Simulation summary

CuAu-I-type PtMn; AM05; density of states within about 0.4 eV of the Fermi level: 0.658 states/eV per atom; largest spin moment on one atom: 3.412 μB; vs expt.: ordered moment = 4.3 μB (for Mn, neutron diffraction)
ScZrIrAg (F-43m, no. 216), point defect v_Zr (q = 0), 32-atom simulation cell; r²SCAN+SOC; density of states within about 0.4 eV of the Fermi level: 0.669 states/eV per atom
Au6Ag2Ge (Cmmm); optB88-vdW (remark: doubtful: the cell's symmetry or starting geometry may have kept it from a lower structure); density of states within about 0.4 eV of the Fermi level: 0.336 states/eV per atom
KAgCdS2 (P2/c, no. 13), point defect S_i (q = 0), 30 atoms per supercell, pure elements as reference; DFT (LDA) (remark: doubtful: it relaxed to a cell whose proportions differ from the given one's by over 8%); formation energy: 0.55 eV
SrPtGa3(100) surface (I4mm, no. 107), 13.1 Å thick film; r²SCAN+SOC (remark: doubtful); density of states within about 0.2 eV of the Fermi level: 0.433 states/eV per atom
Sb6Se6Te2S (Cm, no. 8); MACE-MPA-0+D3(BJ) (machine-learned potential); shear modulus (Hill average): 14.84 GPa; Young's modulus (Hill average): 38.14 GPa; highest zone-centre vibration of the computed cell: 226.4 cm⁻¹; energy of mixing from Sb2Se2Te and Sb2Se2S in the R3m structure: 5.731 meV/atom; Poisson's ratio (Hill average): 0.285
AmCl3(0001) surface (P63/m, no. 176), 8.2 Å thick film; DFT-PBEsol; surface energy: 0.32 J/m2
ramsdellite TiO2, point defect Zn_Ti, 1 out of 8; TM; net spin moment of the cell: 1.998 μB; largest spin moment on one atom: 0.520 μB
V3GaC (Cmcm, no. 63); HSE12; calculated band gap: 0.00 eV
Ga5P3Se3 (Pm, no. 6), point defect Cl_Se (3-fold site), 1 out of 9; r²SCAN+D3(BJ); substitution energy: 1.08 eV
BaMgS2(001) surface (Pmmn, no. 59), 9.4 Å thick film; DFT-HSE06; calculated band gap: 3.23 eV
LiAgAl2Sn2Se8 (Imm2, no. 44); DFT-r2SCAN; onset of strong absorption (10 per μm): 2.585 eV; reflectance at 589 nm: 25.40 %; refractive index at 589 nm: 2.990; extinction coefficient at 589 nm: 0.333; refractive index at 193 nm: 1.936; extinction coefficient at 193 nm: 2.291
Sc2NiGa(110) surface (P4/mmm, no. 123), 6.8 Å thick film; r²SCAN-L; work function: 3.77 eV
LuScS2Br2, nanosheet; DFT-r2SCAN (remark: doubtful); ionization energy: 7.07 eV
CaLaCuGa, film, in (110) orientation,, ca. 10 Å thick, outermost calcium exchanged for barium; vdW-DF; density of states within about 0.2 eV of the Fermi level: 0.644 states/eV per atom
HfIr2Zn(110) surface (Fm-3m, no. 225), 8.8 Å thick film; optB86b-vdW (remark: doubtful: it includes the strain energy of another functional's geometry); surface energy: 2.33 J/m2